Q: What does DFT-r2SCAN give for hexagonal Pd3Au2In3 (P63/mcm, hexagonal)?
A: The absorptive part of the interband relative permittivity at 0.5 eV is 127, the absorptive part of the interband relative permittivity at 0.75 eV is 61, the absorptive part of the interband relative permittivity at 1 eV is 26, the absorptive part of the interband relative permittivity at 1.25 eV is 21, the absorptive part of the interband relative permittivity at 1.5 eV is 15 and the absorptive part of the interband relative permittivity at 2 eV is 9.7.

Task: estimate the DFT-r2SCAN result for tetragonal La2ScAl2 (P4/mbm, tetragonal).
Answer: absorptive part of the interband relative permittivity at 3 eV 10 and absorptive part of the interband relative permittivity at 5 eV 8.6

Q: What does DFT-r2SCAN give for orthorhombic HfTi5Ga6 (Immm, orthorhombic)?
A: The absorptive part of the interband relative permittivity at 3 eV is 15 and the absorptive part of the interband relative permittivity at 5 eV is 14.

Task: estimate the DFT-r2SCAN result for Y2Sc2Si2N (I4/mmm).
Answer: absorptive part of the interband relative permittivity at 3 eV 9.1 and absorptive part of the interband relative permittivity at 5 eV 8.0

Task: estimate the DFT-r2SCAN result for tetragonal Hf2NiPdCu2Ga2 (P-4m2, tetragonal).
Answer: absorptive part of the interband relative permittivity at 0.5 eV 16, absorptive part of the interband relative permittivity at 0.75 eV 27, absorptive part of the interband relative permittivity at 1 eV 30, absorptive part of the interband relative permittivity at 1.25 eV 30, absorptive part of the interband relative permittivity at 1.5 eV 24 and absorptive part of the interband relative permittivity at 2 eV 16

Task: estimate the DFT-r2SCAN result for hexagonal MnAuZn4 (P6/mmm, hexagonal).
Answer: absorptive part of the interband relative permittivity at 3 eV 13 and absorptive part of the interband relative permittivity at 5 eV 6.0

Q: What does DFT-r2SCAN give for YMg2Sn2 (P4/mmm)?
A: The absorptive part of the interband relative permittivity at 3 eV is 12 and the absorptive part of the interband relative permittivity at 5 eV is 6.5.

Task: estimate the DFT-r2SCAN result for hexagonal Zr6CuIn2 (P-62m, hexagonal).
Answer: absorptive part of the interband relative permittivity at 0.5 eV 45, absorptive part of the interband relative permittivity at 0.75 eV 30, absorptive part of the interband relative permittivity at 1 eV 19, absorptive part of the interband relative permittivity at 1.25 eV 21, absorptive part of the interband relative permittivity at 1.5 eV 25 and absorptive part of the interband relative permittivity at 2 eV 17

Task: estimate the r2SCAN+rVV10 result for orthorhombic Ag2SnSbS4 (Pmn21, orthorhombic).
Answer: absorptive part of the interband relative permittivity at 3 eV 11 and absorptive part of the interband relative permittivity at 5 eV 10

Task: estimate the DFT-r2SCAN result for tetragonal CaNiIn5 (P4/mmm, tetragonal).
Answer: absorptive part of the interband relative permittivity at 0.5 eV 63, absorptive part of the interband relative permittivity at 0.75 eV 53, absorptive part of the interband relative permittivity at 1 eV 53, absorptive part of the interband relative permittivity at 1.25 eV 44, absorptive part of the interband relative permittivity at 1.5 eV 34 and absorptive part of the interband relative permittivity at 2 eV 25

Task: estimate the DFT-r2SCAN result for hexagonal MoPd3Pt3 (P63/m, hexagonal).
Answer: absorptive part of the interband relative permittivity at 3 eV 20 and absorptive part of the interband relative permittivity at 5 eV 6.2

Task: estimate the DFT-r2SCAN result for HfZrNi4Al2 (P-6m2).
Answer: absorptive part of the interband relative permittivity at 3 eV 15 and absorptive part of the interband relative permittivity at 5 eV 9.2